laurionite-type BaOHCl
functional: r2SCAN
rms displacement u_rms of H along [100] at T = 298 K: 0.131 Å
b-axis RMS displacement of H at 298 K: 0.199 Å
root-mean-square displacement of hydrogen along the c axis at 298 K: 0.206 Å
rms displacement u_rms of Cl along [100] at T = 298 K: 0.123 Å
b-axis RMS displacement of Cl at 298 K: 0.134 Å
root-mean-square displacement of chlorine along the c axis at 298 K: 0.137 Å

KZn(CO3)F [P-6c2], electrons
functional: HSE06 + spin-orbit coupling
thermopower S with 1e+18 carriers/cm³ at 300 K: -425 uV/K
thermopower S with 1e+19 carriers/cm³ at 300 K: -232 uV/K
thermopower S with 1e+20 carriers/cm³ at 300 K: -79 uV/K

UH4C8O6 [P-1]
functional: r2SCAN+rVV10
high-frequency edge of the phonon DOS: 3205 cm-1
phonon band centre: 883 cm-1
Debye temperature from the mean phonon frequency: 1693 K
width of the widest forbidden frequency range between phonon bands: 1544 cm-1
ZPE: 164.2 meV/atom
cV(298 K): 0.510 kJ/(kg K)

tetragonal ZnCaAsF [P4/nmm], conduction-band electrons
functional: HSE06 + spin-orbit coupling
maximum power factor per unit relaxation time (PF/τ) at 300 K: 12 ×10¹⁰ W/(m K² s)
maximum power factor per unit relaxation time (PF/τ) at 600 K: 36 ×10¹⁰ W/(m K² s)
maximum power factor per unit relaxation time (PF/τ) at 900 K: 67 ×10¹⁰ W/(m K² s)

tetragonal CuAgBa₂Te₂F₂ [P-4m2]
functional: r2SCAN
E above hull: 22 meV/atom
cohesive energy of the solid: 4.29 eV per atom
mass density: 6.36 g cm⁻³
heat of formation with spin-orbit effects included: -2.142 eV per atom

orthorhombic Cd₂MgO₃ [Cmc2₁], hole carriers
functional: HSE06 + spin-orbit coupling
thermopower S with 1e+18 carriers/cm³ at 600 K: 795 uV/K
thermopower S with 1e+19 carriers/cm³ at 600 K: 596 uV/K
thermopower S with 1e+20 carriers/cm³ at 600 K: 400 uV/K
thermopower S with 1e+21 carriers/cm³ at 600 K: 217 uV/K

cubic AlTi₃C₄ [Pm-3m], temperature: 300 K
functional: r2SCAN
wavenumber below which vibrational modes carry 50% of the heat current: 155 cm-1
wavenumber below which vibrational modes carry 90% of the heat current: 316 cm-1

rhombohedral BaZnSe₂O₈ [R-3], hole carriers
functional: r2SCAN + spin-orbit coupling
remark: The holes are so heavy that they may hop rather than move in bands, which the calculation assumes
thermopower S with 1e+18 carriers/cm³ at 900 K: 882 uV/K
thermopower S with 1e+19 carriers/cm³ at 900 K: 683 uV/K
thermopower S with 1e+20 carriers/cm³ at 900 K: 485 uV/K
thermopower S with 1e+21 carriers/cm³ at 900 K: 286 uV/K

orthorhombic Ca(SCN)₂·2H₂O [Pnma]
functional: r2SCAN+rVV10 and r2SCAN
band center of the strongest IR absorption: 3502 cm-1
integrated intensity of the strongest infrared absorption band: 1436 km/mol
total IR intensity: 8451 km/mol
highest LO frequency of the IR-active modes: 3524 cm-1

monoclinic AuRb₄ICl₂ [P2/m]
functional: r2SCAN
rms displacement of Au along one axis at 0 K: 5.1 pm
rms displacement of Au along one axis at 300 K: 20.1 pm

cubic Al₂Nb₃C [P4₁32], temperature: 600 K
functional: r2SCAN
remark: metallic, and in good metals electrons carry most of the heat; the lattice part leaves out scattering by electrons, so may be too high
lattice thermal conductivity: 6.3 W m-1 K-1
lattice thermal conductivity without isotope scattering: 6.4 W m-1 K-1
lattice thermal conductivity at a crystallite size of 100 nm: 4.4 W m-1 K-1
thermal diffusivity of the lattice: 2.4 mm²/s
volumetric heat capacity at constant volume: 2.65 MJ/(m³ K)
heat-capacity-weighted mean anharmonic linewidth relative to frequency (%): 0.74

HoCuPb [P63mc], electrons
functional: r2SCAN + spin-orbit coupling
remark: The undoped crystal's own electrons and holes change the coefficient by 10 μV/K or more up to 10²¹ per cm³ at 300 K, up to 10²¹ at 600 K and up to 10²¹ at 900 K, and the second set's often at heavier doping and lower temperature too. Those values hang on the overlap, and on giving electrons and holes the same relaxation time. r2SCAN can close a real gap. In the DFT code and without spin-orbit coupling, HSE06 gives these bands no gap
thermopower S with 1e+18 carriers/cm³ at 600 K: -27 uV/K
thermopower S with 1e+19 carriers/cm³ at 600 K: -27 uV/K
thermopower S with 1e+20 carriers/cm³ at 600 K: -27 uV/K
thermopower S with 1e+21 carriers/cm³ at 600 K: -28 uV/K

cubic Yb₂Ge₂O₇ [Fd-3m], temperature: 600 K
functional: r2SCAN
lattice thermal conductivity: 3.6 W m-1 K-1
lattice thermal conductivity without isotope scattering: 3.6 W m-1 K-1
lattice thermal conductivity at a crystallite size of 100 nm: 2.7 W m-1 K-1
thermal diffusivity of the lattice: 1.0 mm²/s
volumetric heat capacity at constant volume: 3.53 MJ/(m³ K)
heat-capacity-weighted mean anharmonic linewidth relative to frequency (%): 4.3

monoclinic Zn₂Te₃O₈ [C2/c], temperature: 300 K
functional: r2SCAN
median mean free path (MFP) of heat-conducting phonons: 13 nm
median velocity of the phonons responsible for heat conduction: 1.9 km s⁻¹
median phonon lifetime (heat-carrying modes): 6.6 ps

orthorhombic ZnBaCl₄ [Pbcn]
functional: r2SCAN+rVV10
average on-site IFC (Ba): 71 N/m
average on-site IFC (Zn): 126 N/m
average on-site IFC (Cl): 68 N/m

monoclinic CuAs₂O₆ [C2/m]
functional: r2SCAN and HSE06
εs: 10.4